Calculated properties

gallium monoarsenide (GaAs) (F-43m), zirconium replacing gallium at the intrinsic stacking fault on the (111) plane, in the q = +1 charge state by PBEsol on rescaled r²SCAN geometries (VASP) (remark: not checked against measurements; uncertain by about 0.005 eV from the potential step across the fault) => dopant segregation energy at the site closest to the fault plane, taken from the side of the polar fault with the lower dopant energy, negative values meaning segregation is favored -0.177 eV
elemental silicon (Si) (Fd-3m), C_Si at the ESF on the (111) plane, in the q = 0 charge state by PBEsol on r²SCAN geometries (remark: not checked against measurements) => segregation energy at the site closest to the fault plane (negative = bound) 0.019 eV, E_seg at the most stable site near the fault, negative for binding 0.000 eV
germanium (Ge) (Fd-3m), P_Ge at the (111) CTB, q = 0, including its carrier, as in heavily doped material by HSE06 on r²SCAN geometries (VASP) (remark: not checked against measurements; the cell has little or no gap) => segregation energy at the site closest to the fault plane (negative = bound) -0.031 eV, E_seg at the most stable site near the fault, negative for binding -0.037 eV
Ge_Si in CoSi(100) (Co/Si-terminated, site depth 3.0 Å) by r²SCAN+rVV10 on rescaled rev-vdW-DF2 geometries (remark: the same calculation in rev-vdW-DF2 missed its lab check on pure metals; the slab may have a lower magnetic state) => ΔE_seg (this site minus the equivalent site at 4.4 Å depth) -0.03 eV
boron nitride (BN) (F-43m), Li in an interstitial site at the intrinsic (111) stacking fault, in the q = +1 charge state by HSE06 on r²SCAN geometries (remark: not checked against measurements) => minimum segregation energy over sites in the planar fault, for the side of the polar fault on which the defect has the lower energy, negative if bound to the fault -0.652 eV
indium monophosphide (InP) (F-43m), interstitial He at the (110) antiphase boundary, after a lateral shift from the ideal structure, charge state 0 by HSE06 on r²SCAN geometries (remark: not checked against measurements) => defect–fault interaction energy at the energetically preferred fault site, negative if attractive 0.003 eV, E_seg at the most stable site near the fault, negative for binding -0.043 eV
iridium (Ir) (Fm-3m), Rh_Ir at the (111) CTB by PBEsol on r²SCAN geometries (remark: not checked against measurements) => segregation energy at the site closest to the fault plane (negative = bound) -0.038 eV
C in place of one Si atom 1.4 Å below the Si-terminated NiSi2(111) surface, C relaxes off the site by r²SCAN+rVV10 on rescaled rev-vdW-DF2 geometries (remark: the same calculation in rev-vdW-DF2 missed its lab check on pure metals; metastable, as a structure with a displaced host atom lies lower; reference state: a whole plane shifted sideways, so it may depend on the slab's size) => ΔE_seg (this site minus the equivalent site at 4.6 Å depth) -0.18 eV